First-principles data

DFT-r2SCAN predicts that Al1 Ir3 Sc4 in P4/mmm, tetragonal has a mean Bader charge (Sc) of 1.58 e, a mean Bader charge (Ir) of -2.01 e and a mean Bader charge (Al) of -0.30 e.
DFT-r2SCAN predicts that Mg1 Pt5 Ti4 in P4/mmm, tetragonal has an electrons per atom (filled shells, Ti 3d) of 2.8, a band centre from the Fermi level (filled shells, Ti 3d) of -2.22 eV, an electrons per atom (filled shells, Pt 5d) of 9.0 and a band centre from the Fermi level (filled shells, Pt 5d) of -4.09 eV.
r2SCAN shifted to the HSE06 gap predicts that Na1 O12 V3 Zr2 in R-3c, rhombohedral has a refractive index at long wavelengths of 1.93, an electronic permittivity of 3.74, a refractive index at 589 nm of 1.99, a birefringence at long wavelengths of 0.018, a birefringence at 589 nm of 0.023 and a Abbe number of 22.
r2SCAN + spin-orbit coupling predicts that Br2 Zr1 in R3m, rhombohedral has a valence spin splitting of 73 meV and a conduction spin splitting of 7 meV.
DFT-r2SCAN predicts that L12 MgAg3 has a plasma frequency of 8.84 eV, a rms Fermi velocity of 13.7 ×10⁵ m/s and a resistivity times mean free path of 8.84 ×10⁻¹⁶ Ω m².
DFT-r2SCAN gives Si2 Te2 Zr5 in Cmce, orthorhombic a resistivity times mean free path along worst axis of 84.7 ×10⁻¹⁶ Ω m².
r2SCAN+U predicts that Mg1 Mn2 O4 in P1, triclinic has a formation energy of -2.31 eV per atom.
DFT-r2SCAN gives Al1 Au5 in C2/m, monoclinic a plasma frequency of 7.35 eV, a rms Fermi velocity of 11.5 ×10⁵ m/s, a resistivity times mean free path of 10.8 ×10⁻¹⁶ Ω m², a lowest plasma frequency of 6.76 eV, a highest plasma frequency of 7.87 eV and a resistivity times mean free path along best axis of 9.56 ×10⁻¹⁶ Ω m².